Simulation summary

formula & space group & case & functional & result \\
\hline
Ti$_{2}$NbPd & P4/mmm & (1 1 0) surface, 9.0 Å film & HSE06 hybrid DFT & electronic DOS in a window of about ±0.2 eV centered on the Fermi energy 0.828 states/eV per atom \\
ScAlGe & I4/mmm & (0 0 1) surface, 13.7 Å film & r2SCAN meta-GGA & electronic DOS in a window of about ±0.2 eV centered on the Fermi energy 0.425 states/eV per atom \\
Sc3BiTe2 & I4/mmm & (110) surface, 5.8 Å film & DFT (PBEsol) & electronic DOS in a window of about ±0.2 eV centered on the Fermi energy 0.785 states/eV per atom \\
Zr$_{4}$Sn$_{2}$CN & P$\bar{3}$m1 & (11$\bar{2}$0) surface, 8.3 Å film & DFT (PBEsol) & electronic DOS in a window of about ±0.2 eV centered on the Fermi energy 0.511 states/eV per atom \\
WCo5Pt6 & Cmmm & (010) surface, 11.3 Å film & DFT (PBEsol) & electronic DOS in a window of about ±0.2 eV centered on the Fermi energy 1.201 states/eV per atom; spin polarization P close to the Fermi level -61.62 %; maximum local spin moment 1.884 μB \\
IrAg$_{2}$Zn$_{8}$ & Immm & (0 0 1) surface, 5.7 Å film & HSE06 hybrid DFT & electronic DOS in a window of about ±0.2 eV centered on the Fermi energy 0.273 states/eV per atom \\
Pd$_{4}$AgO$_{8}$ & C2/m & (1 1 0) surface, 10.4 Å film & AM05 & electronic DOS in a window of about ±0.2 eV centered on the Fermi energy 0.622 states/eV per atom \\
TaPd$_{2}$ & Immm & (1 0 0) surface, 5.7 Å film & DFT (PBEsol) & electronic DOS in a window of about ±0.2 eV centered on the Fermi energy 1.213 states/eV per atom \\